Computed values

compound  symmetry  functional  formation energy per atom [eV per atom]
Hf3Sn2  P4/mbm  PBEsol  -0.39